Computed values

Formula  Symmetry  System  Method  Remark  Result
Na–Ru pair (neutral atoms, isolated)  -  pair energy minus the sum of the isolated-atom energies, lowest state found  scalar-relativistic MP2  not checked against measurements  interaction energy at a separation of 2 Å 0.672 eV; interaction energy at a separation of 2.2 Å -0.302 eV; interaction energy at a separation of 2.4 Å -0.771 eV
amorphous In-Ga-Zn oxide (In:Ga:Zn = 2:1:2)  -  Zn atom (bonded to 4 O; 2.73 Å from the defect) at interstitial H (charge +1; as a hydroxyl; nearest metals In at 2.5 Å, Zn at 2.7 Å, In at 2.8 Å, Ga at 2.9 Å and In at 3.1 Å)  LAK on r2SCAN geometries  such values missed their lab check; a learned potential made the glass  nuclear quadrupole coupling constant C_Q of ⁶⁷Zn -23.5 MHz
amorphous mixed oxide of indium, gallium and zinc in the atomic proportions 3:1:2  -  O atom (of a hydroxyl; neighbours Zn at 1.97 Å (which has 5 O), In at 2.31 Å (5 O), In at 2.34 Å (5 O); H at 0.998 Å; 1.0 Å from the defect) at interstitial H (charge +1; as a hydroxyl; nearest metals Zn at 2.3 Å, Zn at 2.3 Å, In at 2.6 Å, In at 2.9 Å and In at 3.0 Å)  r²SCAN  not checked against measurements; a learned potential made the glass; without the cell's charged background, about 0.2 eV higher per unit of positive charge; with the core hole its sign may differ  O 1s binding energy shift without final-state effects, relative to the O average in the defect-free film 0.92 eV; initial-state O 1s core-level shift (CLS) from the same atom's binding energy in the pristine structure 1.04 eV
elementary step CH₂CH₂CH₂C* + * → CHCH₂CH₂C* + H* on Ir(111)  -  -  harmonic transition-state theory on r2SCAN+rVV10//rev-vdW-DF2  the same calculation in rev-vdW-DF2 missed its lab check on barriers  log10 of the rate constant of the forward reaction in s⁻¹ at 200 °C 9.7; log10 of the rate constant of the forward reaction in s⁻¹ at 300 °C 10.2; log10 of the rate constant of the forward reaction in s⁻¹ at 400 °C 10.6; log10 of the reverse rate constant in s⁻¹ at 300 °C, per site at unit coverages 8.8
(Y, Ta) co-doped monoclinic Hf₀.₅Zr₀.₅O₂ (P21/c) with 6.25% Y and 6.25% Ta on the cation sites  -  coherent with the (001) plane of the polar phase at -2% biaxial strain, in its own most stable orientation, one SQS supercell (Hf₁₄Zr₁₄Y₂Ta₂O₆₄)  r2SCAN+rVV10  -  mean Born effective charge on Y atoms 3.99 e; mean Born effective charge on Hf atoms 5.20 e; mean Born effective charge on Zr atoms 5.28 e; mean Born effective charge on Ta atoms 6.27 e; mean Born effective charge on O atoms -2.61 e
dissociation of gas-phase NFCl₂ on electron capture into neutral Cl and a loose fragment complex of overall formula NFCl⁻  -  -  ωB97M-V//ωB97X-D3(BJ)  not checked against measurements; a ground state's spin is unsure  0 K thermochemical threshold energy -0.13 eV
bare Mo(110) surface  -  reaction ZnEt2 → ZnEt* + Et* (dissociative adsorption), 1.12 nm² surface cell  r2SCAN+rVV10  not checked against measurements  adsorption energy prior to reaction, negative for binding -2.04 eV; E(product) − E(separated reactants) -2.80 eV; reaction energy at the most stable site found, from separated reactants to product -2.92 eV
normal As-As bond close to the interface between Al₂O₃ and the As-terminated In₀.₅Ga₀.₅As(001) surface  -  1.2 Å into the In0.5Ga0.5As from interface 2, the lower As-terminated (001) face of In0.5Ga0.5As against Al2O3, total charge 0, reaction: As-As + H2 → As-H + H-As  RPBE  one path at one site in one model; not checked against measurements  energy of the reaction-path starting point relative to the neutral site and H₂ at infinite separation 0.31 eV; final-state energy, EFS, with the bare neutral site and H₂ in the gas phase as the energy zero 0.52 eV
InGaZnO₄ (amorphous)  -  O atom (bonded to 2 In and 2 Zn; 3.66 Å from the defect) at interstitial H (charge +1; as a hydroxyl; nearest metals Zn at 2.3 Å, Zn at 2.3 Å, Zn at 2.6 Å, Zn at 2.6 Å and In at 2.8 Å)  HSE06 on r2SCAN geometries  such values missed their lab check; a learned potential made the glass  nuclear quadrupole coupling constant C_Q of ¹⁷O 2.17 MHz
amorphous Si3N4 with 4.3 NH2 and 4.3 NH per nm²  -  reaction Mo(MeCp)(CO)2(NO) → Mo(MeCp)(CO)(NO)* + CO (Mo(MeCp)(CO)2(NO) = dicarbonyl(methylcyclopentadienyl)(nitrosyl)molybdenum) at a full inhibitor layer of acetic acid (bound by AcOH + NH2* → C2H3O2* + NH3; 4.3 per nm²), 1.16 nm² cell, gas at 10 Pa  transition-state theory on HSE06-D3(BJ)//r2SCAN+rVV10  not checked against measurements; an unconfirmed saddle; its edge-sharing tetrahedra may be unusually reactive; one patch of a glass that a learned potential made; the slab has a lower form; with estimated vibrations  log10 of the rate constant from the adsorbed state in s⁻¹ at 250 °C -14.5
amorphous HfO2 between W(110) electrodes with 6.2 more O per nm²  -  W atom (bonded to 1 O at 2.10 Å, 8 W at 2.52 to 3.20 Å and 1 Hf at 2.92 Å; 0.3 Å into the electrode from the electrode's outer plane) in a stack  PBEsol ΔSCF on r2SCAN geometries  atoms' shifts narrowly missed their lab check; one small model of the interface; the stack has a lower, rebuilt form  XPS binding energy of W 4f7/2 with respect to the Fermi level, calibrated to a single experimental line 30.83 eV; XPS binding-energy shift of W 4f referenced to the average line in the electrode's interior -0.29 eV; W 4f BE shift due to initial-state effects, relative to the average BE inside the electrode -0.26 eV; screening part of the W 4f XPS chemical shift, measured from the mean peak position inside the electrode -0.03 eV
P42/nmc ZrO₂ containing 12.5 cation% La, 6.25 cation% Ge and compensating vacancies on 3.12% of O sites  -  fully relaxed Zr₂₆La₄Ge₂O₆₂ supercell, one special quasi-random structure  r2SCAN+rVV10  the tetragonal cell is distorted, and is tetragonal only on average  CN_eff(La) 7.6; mean bond distance of La to its bonded neighbours 2.435 Å; CN_eff(Zr) 6.6; mean bond distance of Zr to its bonded neighbours 2.151 Å; CN_eff(Ge) 4.0; mean bond distance of Ge to its bonded neighbours 1.786 Å
amorphous mixed oxide of indium, gallium and zinc in the atomic proportions 2:2:1  -  Ga atom (bonded to 4 O; 2.68 Å from the defect) at interstitial H (charge -1; as a hydroxyl; nearest metals Ga at 2.7 Å, In at 2.7 Å, In at 2.8 Å, In at 2.9 Å and In at 3.1 Å)  r²SCAN  such values missed their lab check; a learned potential made the glass; metals trap two of the electrons, and in HSE06 such forms are almost never as stable as charge +1  ⁷¹Ga quadrupole coupling constant (C_Q) -14.4 MHz; electric-field-gradient (EFG) asymmetry η 0.85
HfPdGa  P-62c  r2SCAN structure  r²SCAN  -  resistivity–mean free path product for transport along a, constant-λ approximation 104 ×10⁻¹⁶ Ω m²; (ρ₀λ)_c, constant mean free path 18.0 ×10⁻¹⁶ Ω m²; resistivity × mean free path (constant MFP, based on direction-averaged conductivity) 40.1 ×10⁻¹⁶ Ω m²
ScF3(100) at its sixfold site  -  reaction ScCl3* → Sc vacancy + ScCl3(g) at a top Sc atom (originally bonded to 6 F), 1.62 nm² cell  HSE06-D3(BJ)//r2SCAN+rVV10  not checked against measurements; a state may be metastable; includes a rearrangement of the surface; the vacancy's form may be peculiar to r2SCAN+rVV10  ΔE_des of the etch product 4.67 eV
HfZrO₄  #7  nearest-neighbor C_{O}–Hᵢ pair, polar orthorhombic phase, Hf and Zr in alternate (001) planes, charge 0, spin 1/2, on the O site with 2 Hf and 1 Zr at a mean 2.11 Å, about C1 symmetry, nucleus: Zr with 6 O at 2.05 to 2.29 Å and 1 C at 2.30 Å, 2.3 Å from the atom with the most spin  HSE06  this charge is never the stable one  quadrupolar coupling constant of ⁹¹Zr -20.8 MHz; EFG asymmetry (Vxx − Vyy)/Vzz 0.35; N↑ − N↓ in the atom's Voronoi cell 0.048 electrons; l = 0 projected spin population in the atom's PAW sphere 0.010 electrons; PAW-sphere p spin population of the atom 0.005 electrons; d-orbital spin population in the atom's PAW sphere 0.026 electrons